{"compound": "Ga2Se5Sr2", "space_group": "No. 33", "method": "DFT-r2SCAN", "modulus of elasticity in shear [GPa]": 16, "E-modulus [GPa]": 42}
{"compound": "Hf2IrPdSnAs", "space_group": "R3m", "method": "DFT-r2SCAN", "modulus of elasticity in shear [GPa]": 64, "E-modulus [GPa]": 169}
{"compound": "Ba4In2S5Te2", "space_group": "No. 127", "method": "r2SCAN+rVV10", "modulus of elasticity in shear [GPa]": 22, "E-modulus [GPa]": 55}
{"compound": "AsCaCs", "space_group": "No. 129", "method": "r2SCAN+rVV10", "modulus of elasticity in shear [GPa]": 12, "E-modulus [GPa]": 31}
{"compound": "AlFe5Zr3", "space_group": "No. 193", "method": "DFT-r2SCAN", "modulus of elasticity in shear [GPa]": 83, "E-modulus [GPa]": 206}
{"compound": "BaMnO5Y2", "space_group": "No. 62", "method": "r2SCAN+U", "modulus of elasticity in shear [GPa]": 66, "E-modulus [GPa]": 169}
{"compound": "AlIrLa2O6", "space_group": "No. 14", "method": "DFT-PBEsol", "modulus of elasticity in shear [GPa]": 61, "E-modulus [GPa]": 166}
{"compound": "Ge2Ir2O3", "space_group": "No. 2", "method": "DFT-r2SCAN", "modulus of elasticity in shear [GPa]": 47, "E-modulus [GPa]": 116}
{"compound": "Al3Co4LuY4", "space_group": "No. 63", "method": "DFT-r2SCAN", "modulus of elasticity in shear [GPa]": 35, "E-modulus [GPa]": 93}
{"compound": "Hf3PbC2Bi", "space_group": "P2/m", "method": "DFT-r2SCAN", "modulus of elasticity in shear [GPa]": 29, "E-modulus [GPa]": 74}
{"compound": "Y2HfS5", "space_group": "Pnma", "method": "DFT-r2SCAN", "modulus of elasticity in shear [GPa]": 50, "E-modulus [GPa]": 126}
{"compound": "Al2Fe3O12Si3", "space_group": "No. 9", "measured": "Al2Fe3O12Si3 (almandine, Ia-3d): Young's modulus = 241.8 GPa; Al2Fe3O12Si3 (garnet, Ia-3d): shear modulus = 98 GPa (298 K)", "method": "r2SCAN+U", "modulus of elasticity in shear [GPa]": 96, "E-modulus [GPa]": 244}
{"compound": "Pt3Sn", "space_group": "No. 139", "method": "DFT-r2SCAN", "modulus of elasticity in shear [GPa]": 35, "E-modulus [GPa]": 100}
{"compound": "InOs3Sc4", "space_group": "No. 65", "method": "DFT-r2SCAN", "modulus of elasticity in shear [GPa]": 68, "E-modulus [GPa]": 176}
{"compound": "CoO4VZn", "space_group": "No. 74", "method": "r2SCAN+U", "modulus of elasticity in shear [GPa]": 65, "E-modulus [GPa]": 173}
{"compound": "BiThO", "space_group": "P4/nmm", "method": "r2SCAN+rVV10", "modulus of elasticity in shear [GPa]": 54, "E-modulus [GPa]": 137}
{"compound": "CoFeGeSiTaW", "space_group": "No. 1", "method": "DFT-r2SCAN", "modulus of elasticity in shear [GPa]": 123, "E-modulus [GPa]": 312}
{"compound": "fergusonite NbO4Pr", "method": "DFT-r2SCAN", "modulus of elasticity in shear [GPa]": 41, "E-modulus [GPa]": 108}
{"compound": "Ni10Co5O16", "space_group": "R-3m", "method": "r2SCAN+U", "modulus of elasticity in shear [GPa]": 96, "E-modulus [GPa]": 248}
{"compound": "Cd4InLi8SbSn2Te16", "space_group": "No. 81", "method": "r2SCAN+rVV10", "modulus of elasticity in shear [GPa]": 10, "E-modulus [GPa]": 27}
{"compound": "LuO6Pb2Ta", "space_group": "No. 14", "method": "r2SCAN+rVV10", "modulus of elasticity in shear [GPa]": 64, "E-modulus [GPa]": 164}
{"compound": "S27V13", "space_group": "No. 2", "method": "DFT-r2SCAN", "modulus of elasticity in shear [GPa]": 20, "E-modulus [GPa]": 50}
{"compound": "Al4As4MgTe", "space_group": "No. 36", "method": "r2SCAN+rVV10", "modulus of elasticity in shear [GPa]": 32, "E-modulus [GPa]": 84}
{"compound": "Al6La4O16Sr", "space_group": "No. 6", "method": "DFT-r2SCAN", "modulus of elasticity in shear [GPa]": 90, "E-modulus [GPa]": 226}